First-principles data

the second transition state in the aqueous cleavage of the Si-N bond of SiF3-NHSi(NH2)3 (a cluster model of silicon nitride) by HF, 3 further explicit waters, etchant at 1 mol/L, associative path; at this point: Si-O forms
functional: B3LYP-D4/C-PCM
silicon–nitrogen separation along the bond to the leaving group: 1.751 angstrom
unsigned wavenumber of the imaginary mode: 84 cm⁻¹
Si-O distance (forming bond): 2.702 angstrom
∠(incoming group···central atom–leaving group): 82 °

first transition state in the aqueous cleavage of the Si-N bond of Si(CH3)2(NH2)-NHSiH3 (a cluster model of SiCN) by HO2⁻ (keeping its O-O bond), 3 further explicit waters, etchant at 1 mol/L, associative path; at this point: Si-O forms
functional: B3LYP-D4/C-PCM
silicon–nitrogen separation along the bond to the leaving group: 1.819 angstrom
unsigned wavenumber of the imaginary mode: 103 cm⁻¹
Si-O distance (forming bond): 2.426 angstrom
∠(incoming group···central atom–leaving group): 172 °

fourth transition state in the aqueous cleavage of the Si-N bond of Si(OSiH3)(NH2)2-NHSiH3 (a cluster model of silicon oxynitride) by H3PO4 with H3O⁺, 3 further explicit waters, etchant at 1 mol/L, its parts already together, associative path; at this point: Si-O breaks
functional: B3LYP-D4/C-PCM
silicon–nitrogen separation along the bond to the leaving group: 1.715 angstrom
unsigned wavenumber of the imaginary mode: 47 cm⁻¹

first intermediate in the aqueous cleavage of the Si-N bond of Si(OSiH3)2(NH2)-NHSiH3 (a cluster model of silicon oxynitride) by H2PO4⁻, 3 further explicit waters, etchant at 1 mol/L, associative path; at this point: adduct
functional: B3LYP-D4/C-PCM
silicon–nitrogen separation along the bond to the leaving group: 1.733 angstrom

second intermediate in the aqueous cleavage of the Si-N bond of SiCl(OH)2-NHSiH3 (a cluster model of nitride with leftover Cl) by water (helped by NH3), 3 further explicit waters, etchant at 1 mol/L, associative path; at this point: adduct
functional: B3LYP-D4/C-PCM
silicon–nitrogen separation along the bond to the leaving group: 1.908 angstrom

first transition state in the aqueous cleavage of the Si-N bond of Si(OSiH3)3-NHSiH3 (a cluster model of silicon oxynitride) by HF2⁻ with NH4⁺, 3 further explicit waters, etchant at 1 mol/L, its parts already together, associative path; at this point: Si-F forms and H transfer
functional: B3LYP-D4/C-PCM
silicon–nitrogen separation along the bond to the leaving group: 1.703 angstrom
unsigned wavenumber of the imaginary mode: 100 cm⁻¹
Si-F distance (forming bond): 2.343 angstrom
∠(incoming group···central atom–leaving group): 80 °

second transition state in the aqueous cleavage of the Si-N bond of Si(NH2)2-NH in the ring Si(NH2)2NH(SiH2NH)3 (a cluster model of silicon nitride) by H3PO4, 3 further explicit waters, etchant at 1 mol/L, associative path; at this point: H transfer
functional: B3LYP-D4/C-PCM
silicon–nitrogen separation along the bond to the leaving group: 1.812 angstrom
unsigned wavenumber of the imaginary mode: 847 cm⁻¹

the transition state of the gas-phase silylation Rh(Me-amd)(CO)2 + Si2H6 → Rh(SiH3)(CO)2 + SiH3N(C(CH3)(NCH3))(CH3), singlet path, step 2 of 2; Me-amd: N,N'-dimethylacetamidinate
functional: ωB97X-D3(BJ)
d(Si–N) for the bond formed by the reaction: 1.89 angstrom
Si-N Mayer bond order (bond formed by the reaction): 0.69

third intermediate in the aqueous cleavage of the Si-N bond of SiF3-N(SiH3)2 (a cluster model of silicon nitride) by water, 2 further explicit waters, in pure water, associative path; at this point: adduct
functional: B3LYP-D4/C-PCM
silicon–nitrogen separation along the bond to the leaving group: 1.740 angstrom
internuclear separation R(Si–O) of the new bond: 1.694 angstrom
angle between the newly bound group and the leaving group at the reaction center: 124 °

TS3 of aqueous Si-N bond cleavage in Si(OH)₃-NHSiH₃ (a silicon nitride cluster model) by F⁻, 6 further explicit waters, etchant at 1 mol/L, associative path; at this point: H transfer
functional: B3LYP-D4/C-PCM
silicon–nitrogen separation along the bond to the leaving group: 2.029 angstrom
unsigned wavenumber of the imaginary mode: 525 cm⁻¹

the third intermediate in the aqueous cleavage of the Si-N bond of Si(NHSiH3)2(NH2)-NHSiH3 (a cluster model of silicon nitride) by acid hydrolysis with H3O⁺, 3 further explicit waters, etchant at 1 mol/L, associative path; at this point: adduct
functional: B3LYP-D4/C-PCM
silicon–nitrogen separation along the bond to the leaving group: 1.754 angstrom
angle between the newly bound group and the leaving group at the reaction center: 119 °